{"compound": "Ti2Rh", "space_group": "No. 139", "system": "Li-for-Rh substitution, 1 in 9", "method": "r²SCAN", "density of states within about 0.4 eV of the Fermi level [states/eV per atom]": 0.609}
{"compound": "Cs2K2TeSe", "space_group": "No. 74", "method": "PBEsol", "electron effective mass [electron masses]": 0.25}
{"compound": "MgZnGa", "space_group": "P-6m2", "system": "In substituting for Zn, 1 in 12", "method": "vdW-DF2", "density of states within about 0.4 eV of the Fermi level [states/eV per atom]": 0.284}
{"compound": "Nb2Mo2S7Se", "space_group": "No. 156", "system": "neutral vacant S site (site 6 of 7), 36-atom cell", "method": "GFN1-xTB (tight binding)", "remark": "doubtful: it relaxed to a cell whose proportions differ from the given one's by over 8%", "density of states within about 0.4 eV of the Fermi level [states/eV per atom]": 0.553}
{"compound": "Na3GaF6", "space_group": "R-3", "method": "PBEsol+D3(BJ)", "calculated widest gap near the Fermi level [eV]": 6.102, "calculated gap between filled and empty levels [eV]": 6.102}
{"compound": "W2MoSi5C8", "space_group": "No. 160", "system": "N-for-C substitution (site 7 of 8), 3.12% N", "method": "r²SCAN", "lattice constant a [Å]": 3.091, "lattice constant c [Å]": 65.31, "mean distance from the doped site to its 4 nearest neighbours [Å]": 1.982, "change in volume per atom [%]": -0.372}
{"compound": "Na2Fe2OSe2", "space_group": "No. 139", "system": "neutral Fe self-interstitial, 35-atom cell", "method": "PBEsol", "largest shift of a host atom [Å]": 0.372}
{"compound": "LaIrZn", "space_group": "No. 62", "system": "(100)-oriented surface, 10.6 Å film", "method": "HSE03", "density of states within about 0.2 eV of the Fermi level [states/eV per atom]": 0.482}
{"compound": "Mg3HgS4", "space_group": "No. 31", "system": "I-for-S substitution (site 1 of 3), 1 in 16", "method": "r²SCAN", "lattice constant a [Å]": 8.219, "lattice constant b [Å]": 7.068, "lattice constant c [Å]": 6.666, "mean distance from the doped site to its 4 nearest neighbours [Å]": 3.037, "change in volume per atom [%]": 3.181}
{"compound": "PbHg4Se5", "space_group": "No. 44", "system": "(100)-oriented surface, 8.8 Å film", "method": "r²SCAN", "calculated smallest direct gap [eV]": 1.252}
{"compound": "Ir4CuAl5", "space_group": "No. 123", "system": "(110)-oriented surface, 4.2 Å film", "method": "r2SCAN+SOC", "density of states within about 0.2 eV of the Fermi level [states/eV per atom]": 0.558}
{"compound": "SrHBr2", "space_group": "No. 6", "method": "HSE06", "calculated band gap [eV]": 5.65}
{"compound": "WMo2Ge4Si2", "space_group": "No. 42", "system": "(110)-oriented surface, 8.0 Å film", "method": "HSE06", "density of states within about 0.2 eV of the Fermi level [states/eV per atom]": 0.347}
{"compound": "Rb2AsOF5", "space_group": "No. 107", "method": "PBEsol", "lowest optical phonon at the zone centre (negative if imaginary) [cm⁻¹]": 43.47}
{"compound": "Ba4C2N4Br2ICl", "space_group": "P1", "method": "HSE06", "density [g/cm³]": 4.126, "mean distance to the nearest neighbour [Å]": 2.256, "lattice constant a [Å]": 5.648, "lattice constant b [Å]": 8.734, "lattice constant c [Å]": 9.246, "mean distance from I to its 4 nearest neighbours [Å]": 3.414}
{"compound": "Sr2RuZnO6", "space_group": "No. 12", "method": "PBEsol+DMFT", "largest lasting moment of a d shell in the paramagnet [μB]": 1.418, "largest instantaneous moment of a d shell [μB]": 2.100}